Computed values

A neutral Cu interstitial in HfSSe (P3m1) (27-atom cell, from the pure elements) was studied in PET-OMat-S (machine-learned potential) (remark: doubtful: it includes the strain energy of another functional's geometry), where its energy of formation equals 0.51 eV. Within AM05, the neutral Si vacancy (site 7 of 8) in ordered Ge<sub>0.0625</sub>Si<sub>0.9375</sub> (Amm2, #38) (32-atom cell, Ge-rich) (remark: doubtful: it includes the strain energy of another functional's geometry) is found to have an energy of formation of 3.42 eV. Within PET-OMat-S (machine-learned potential), the neutral Nb vacancy in 2H-LiNbS<sub>2</sub> (P6<sub>3</sub>/mmc, #194) (32-atom cell, from the pure elements) is found to have an energy of formation of 4.57 eV. Within r²SCAN, a neutral Te vacancy (site 2 of 3) in Mg7SeTe6 (R-3m) (42-atom cell, from the pure elements) (remark: doubtful: it includes the strain energy of another functional's geometry) is found to have an energy of formation of 3.64 eV. A neutral Ta interstitial in Hf3TaSe7Te (P3m1) (36-atom cell, from the pure elements) was studied in r²SCAN (remark: doubtful: it includes the strain energy of another functional's geometry), where its energy of formation equals 1.77 eV. Neutral interstitial P in CuPt-ordered InP<sub>0.5</sub>As<sub>0.5</sub> (28-atom cell, from the pure elements) was studied in GGA-PBEsol (remark: doubtful), where its energy of formation equals 2.53 eV. Neutral interstitial In in ordered YSc<sub>1.5</sub>In<sub>0.5</sub>N<sub>3</sub> (Cm, #8) (24-atom cell, from the pure elements) was studied in PET-OMat-S (machine-learned potential), where its energy of formation equals 9.81 eV. Within r²SCAN+rVV10, neutral interstitial Fe in Fe<sub>2</sub>KS<sub>3</sub> (Cmcm, #63) (24-atom cell, from the pure elements) (remark: doubtful: it includes the strain energy of another functional's geometry) is found to have an energy of formation of 0.74 eV. The neutral S vacancy (site 3 of 4) in ordered Ti<sub>0.5</sub>Zr<sub>0.5</sub>S<sub>2</sub> (P3m1, #156) (24-atom cell, from the pure elements) was studied in PBE+D3(BJ), where its energy of formation equals 2.55 eV. Within GGA-PBE, the neutral Al vacancy (next to 4 As) in Al<sub>3</sub>As<sub>2</sub>Sb (P3m1, #156) (24-atom cell, from the pure elements) (remark: doubtful) is found to have an energy of formation of 3.36 eV. The neutral S vacancy (site 1 of 3) in Pb<sub>3</sub>S<sub>2</sub>Se (P-1, #2) (36-atom cell, from the pure elements) was studied in LDA (remark: doubtful: it includes the strain energy of another functional's geometry), where its energy of formation equals 2.64 eV. Within PET-OMat-S (machine-learned potential), neutral interstitial Te in CdHg<sub>2</sub>SeTe<sub>2</sub> (P3m1, #156) (24-atom cell, from the pure elements) is found to have an energy of formation of 1.05 eV.